DFT results

N_Si near the interface of SiO2 with the polar (0001) and (000-1) faces of 4H-SiC, 0.6 Å into the 4H-SiC from interface 2, the C face, (000-1), of 4H-SiC against SiO2, at a site bonded to 4 C, Fermi level at the VBM of 4H-SiC, against N2 molecules and Si by r2SCAN (remark: one site in one model; includes a wider rearrangement of the stack; not checked against measurements) -> formation energy (q = +3) 3.86 eV, formation energy (q = +1) 0.94 eV, formation energy (q = 0) 2.41 eV, formation energy (q = -1) 4.52 eV, formation energy (q = -2) 8.32 eV, formation energy (q = -3) 11.98 eV
RuCl adsorbed on CsCl-type RuSi(110), Ru/Si termination, Si precoverage 14.4 nm⁻², in-plane cell area 0.97 nm² by rev-vdW-DF2 (remark: this method missed its lab check on clean surfaces; an adsorbed state may be short-lived) -> formation energy relative to Ru(s), HCl(g) and H2(g) -1.35 eV, ΔE_ads relative to the clean surface (positive = weaker adsorption) -1.63 eV
Ni(CH3)Cl adsorbed on the (10-11) facet of Ni2Al3 with Al as the terminating layer by rev-vdW-DF2 (remark: this method missed its lab check) -> formation energy relative to Ni(s), CH4(g), HCl(g) and H2(g) -2.08 eV
RhO(CH2CHCH2) on Rh(100) by r²SCAN+rVV10//rev-vdW-DF2 (remark: the same calculation in rev-vdW-DF2 missed its lab check) -> formation energy relative to Rh(s), CH4(g), H2O(g) and H2(g) 2.69 eV
O-precovered Ir(111) (5.8 O per nm²) with adsorbed CF3C(O)O, in-plane cell area 1.03 nm² by rev-vdW-DF2 (remark: this method missed its lab check on clean surfaces) -> formation energy with H2O(g), CH4(g), HF(g) and H2(g) as reference species 3.80 eV, ΔE_ads relative to the clean surface (positive = weaker adsorption) 0.04 eV
Co(CH3CH(CH2)NC(CH3)NCH(CH3)CH3) adsorbed on Co/Si-terminated CoSi(100) precovered with 15.4 Si per nm², in-plane cell area 1.56 nm² by rev-vdW-DF2 (remark: this method missed its lab check on clean surfaces; the surface itself rearranges; the layer rearranges into a higher form than its reference, and a lower one may exist; the layer is metastable) -> formation energy relative to Co(s), CH4(g), NH3(g) and H2(g) 4.61 eV
N vacancy close to the GaN(1-100)/Si3N4 interface, site with bonds to 3 Si in the amorphous Si3N4 layer, 3.5 Å from interface 2, E_F at the top of the GaN valence band, with respect to N2 molecules by HSE06 (remark: one site in one model; not checked against measurements) -> formation energy (q = +1) 1.25 eV, formation energy (q = 0) 4.82 eV
AlH(CH3)2I on η2-CuAl(001), Al/Cu termination, axes chosen so that b < c < a by RPBE//rev-vdW-DF2 (remark: the same calculation in rev-vdW-DF2 missed its lab check) -> formation energy relative to Al(s), CH4(g), HI(g) and H2(g) -0.69 eV
extra H atom at an interstitial site near the amorphous HfO2/amorphous Al2O3 interface, z = 1.9 Å into a-Al2O3 (z = 0 at interface 1), nearest bonded atoms 1 O at q = +1 and 2 Al at q = -1, ε_F = ε_VBM of a-HfO2, μ set by molecular H2 by HISS (remark: one site in one model; not checked against measurements) -> formation energy (q = +1) -4.07 eV
AlH adsorbed on Al/Cu-terminated θ-CuAl2(101) by r²SCAN+rVV10//rev-vdW-DF2 (remark: the same calculation in rev-vdW-DF2 missed its lab check) -> E_f relative to Al(s) and H2(g) -0.01 eV
a Si vacancy near the interface of Al2O3 on Si(001), 8.6 Å into the Si from interface 2, the lower (001) face of Si against Al2O3, at a site bonded to 4 Si, Fermi level at the VBM of Si, against Si by HSE06 (remark: one site in one model; not checked against measurements) -> formation energy (q = +1) 4.07 eV, formation energy (q = -1) 4.93 eV
AlH(N(CH3)3) adsorbed on Al-terminated D023-ZrAl3(110) by RPBE//rev-vdW-DF2 (remark: the same calculation in rev-vdW-DF2 missed its lab check) -> formation energy relative to Al(s), CH4(g), NH3(g) and H2(g) 2.84 eV
CH3CHOH adsorbed on Ru(0001) precovered with 1,5-cyclooctadiene at 1.3 molecules per nm², 1.59 nm² cell, cod: 1,5-cyclooctadiene by optB88-vdW//rev-vdW-DF2 (remark: the same calculation in rev-vdW-DF2 missed its lab check on clean surfaces) -> energy of formation from CH4(g), H2O(g) and H2(g) 1.37 eV
SiH3SiH2SiH2 on Si-terminated NbSi2(10-12) with 13.7 preadsorbed Si atoms per nm², in-plane cell area 1.53 nm² by rev-vdW-DF2 (remark: this method missed its lab check on clean surfaces; the layer has a lower arrangement that the search missed) -> formation energy ΔE_f with respect to gaseous SiH4 and H2 -0.90 eV
near-interface V_Ge at SiO2/relaxed Si0.25Ge0.75(001), 6.1 Å inside the Si0.25Ge0.75 at interface 2, a site bonded to 3 Ge and 1 Si, Fermi level at Si0.25Ge0.75 VBM, with Ge as reservoir by r2SCAN (remark: one site in one model; not checked against measurements) -> formation energy (q = 0) 3.39 eV, formation energy (q = -1) 3.40 eV, formation energy (q = -3) 4.39 eV, formation energy (q = -4) 5.27 eV
CH3C(C)NC(ads) on (Al,Co)-terminated CoAl(110) with preadsorbed Al (14.3 nm⁻²), in-plane cell area 0.91 nm² by r²SCAN+rVV10//rev-vdW-DF2 (remark: the same calculation in rev-vdW-DF2 missed its lab check on clean surfaces; the slab's lower magnetic state isn't used) -> energy of formation from CH4(g), NH3(g) and H2(g) 6.14 eV
interstitial O atom near the interface of a HfO2 layer on Si(001), 0.7 Å into the Si from interface 1, the upper (001) face of Si against HfO2, bonded to 2 Hf + 1 Si at charge 0, bonded to 3 Hf at charge -2, Fermi level at the VBM of Si, against O2 molecules by HSE06 (remark: one site in one model; includes a wider rearrangement of the stack; its rebonding leaves an atom further out short of a bond; not converged with the cell's size; its depth differs with its charge; not checked against measurements) -> formation energy (q = -1) -1.33 eV
nickel disilicide (NiSi2) [Fm-3m], neutral Ni vacancy, chemical potentials bounded by the elemental phases or spontaneous vacancy formation, competing compounds not considered by optB86b-vdW on r²SCAN geometries (remark: not checked against measurements) -> defect formation energy (Ni-rich) 2.18 eV, defect formation energy (Si-rich) 1.20 eV
Cl interstitial in 4:2:3 (In:Ga:Zn) amorphous In-Ga-Zn oxide, at a site where it rests at charge -1 as a chloride ion, with Cl bonded to Zn at 2.62 Å, In at 2.71 Å, Zn at 2.78 Å, In at 2.82 Å, In at 2.82 Å, Fermi level at the conduction band minimum, against ½Cl2 by HSE06 (remark: a learned potential made the glass; not checked against measurements; one site in one model; includes a lasting rearrangement of the glass) -> defect formation energy, q = -1 -1.37 eV
interstitial H near the interface of Si3N4 on Si(111), 5.4 Å into the amorphous Si3N4 from interface 1, bonded to 1 N at charge +1, bonded to 1 Si at charge -1, Fermi level at the VBM of Si, against H2 molecules by r2SCAN (remark: one site in one model; its depth differs with its charge; not checked against measurements) -> formation energy (q = -1) 1.68 eV
atomic H adsorbed on Ni/Si-terminated NiSi(111) precovered with 1.3 (EtCp) per nm², in-plane cell area 1.54 nm² by rev-vdW-DF2 (remark: this method missed its lab check on clean surfaces) -> formation energy referenced to gas-phase H2 -0.62 eV
CCHCO on Pt(111) by r²SCAN+rVV10//rev-vdW-DF2 (remark: the same calculation in rev-vdW-DF2 missed its lab check) -> energy of formation from CH4(g), H2O(g) and H2(g) 4.00 eV
interstitial H atom near the interface of a SiO2 layer on Ge(001), 0.4 Å into the amorphous SiO2 from interface 2, bonded to 1 O at charge +1, bonded to 1 O at charge -1, Fermi level at the VBM of Ge, against H2 molecules by r2SCAN (remark: one site in one model; includes a wider rearrangement of the stack; its rebonding leaves an atom further out short of a bond; the H stays a proton, with its electrons on the stack's own atoms; its depth differs with its charge; not checked against measurements) -> formation energy (q = -1) 0.74 eV
C on Si's site near the interface of Al2O3 on 4H-SiC(0001), 0.6 Å into the 4H-SiC from interface 2, the C face, (000-1), of 4H-SiC against Al2O3, at a site bonded to 4 C, Fermi level at the VBM of 4H-SiC, against graphite and Si by HISS (remark: one site in one model; includes a wider rearrangement of the stack; not checked against measurements) -> formation energy (q = +2) 0.52 eV, formation energy (q = +1) 2.31 eV, formation energy (q = 0) 4.40 eV, formation energy (q = -1) 6.29 eV
Cl_O in amorphous In-Ga-Zn-O (In:Ga:Zn = 3:2:1), O site, originally CN = 4 with r(O–Ga) = 1.88, 1.89 Å and r(O–In) = 2.25, 2.29 Å, E_C − E_F = 0, w.r.t. ½Cl2 and ½O2 by r2SCAN (remark: a learned potential made the glass; not checked against measurements; one site in one model; includes a lasting rearrangement of the glass) -> defect formation energy, q = +1 1.95 eV
low-density amorphous InGaZnO4 (4.75 g/cm³) with one O atom replaced by F, O site, original bond lengths Ga–O 1.88 Å, In–O 2.10 and 2.22 Å, Zn–O 2.47 Å, E_F at the CBM, referenced to ½F2 and ½O2 by HSE06 (relaxed in HSE06) (remark: a learned potential made the glass; not checked against measurements; one site in one model; may include the glass's own relaxation; includes a lasting rearrangement of the glass) -> defect formation energy, q = -1 -0.39 eV
SiH2CH3/PF3-covered δ-Ni2Si(100) (b < a < c, Ni-terminated, 2.9 PF3/nm²), in-plane cell area 1.05 nm² by rev-vdW-DF2 (remark: this method missed its lab check on clean surfaces; the layer rearranges into a higher form than its reference, and a lower one may exist) -> energy of formation from CH4(g), SiH4(g) and H2(g) -1.52 eV, ΔE_ads relative to the clean surface (positive = weaker adsorption) 0.22 eV
Ni(CO)3 adsorbed on the (100) facet of NiAl with Al as the terminating layer by r²SCAN+rVV10//rev-vdW-DF2 (remark: the same calculation in rev-vdW-DF2 missed its lab check; some starts fell apart, so it may be short-lived) -> formation energy relative to Ni(s), CH4(g), H2O(g) and H2(g) 4.80 eV
CH3C(C)C(CH)CH3 adsorbed on Al/Ru-terminated RuAl(110) by r²SCAN+rVV10//rev-vdW-DF2 (remark: the same calculation in rev-vdW-DF2 missed its lab check; the slab's lower magnetic state isn't used) -> formation energy ΔE_f with respect to gaseous CH4 and H2 5.38 eV
interstitial O near the interface of amorphous Al2O3 on amorphous In3GaZn2O8, 2.4 Å into the amorphous In3GaZn2O8 from interface 1, bonded to 2 Ga + 1 O at charge +2, bonded to 2 Ga + 1 Zn at charge -2, Fermi level at the VBM of amorphous In3GaZn2O8, against O2 molecules by HISS (remark: one site in one model; not converged with the cell's size; not checked against measurements) -> formation energy (q = +2) -1.08 eV
interstitial O near the interface of SiO2 on Si(001) (model 3), 2.4 Å into the amorphous SiO2 from interface 1, bonded to 2 Si at charge 0, bonded to 2 Si at charge -2, Fermi level at the VBM of Si, against O2 molecules by r2SCAN (remark: one site in one model; the defect moves or rebonds away from this site; its depth differs with its charge; not checked against measurements) -> formation energy (q = -1) 1.21 eV
extra O atom at an interstitial site near the amorphous Hf0.5Zr0.5O2/amorphous SiO2 interface, 5.8 Å inside a-Hf0.5Zr0.5O2 from interface 2, coordinated by 2 O (q = +2) or by 1 Hf and 2 Zr (q = -2), E_F = E_V of a-Hf0.5Zr0.5O2, O2 molecule reference by HISS (remark: one site in one model; not checked against measurements) -> formation energy (q = 0) 0.82 eV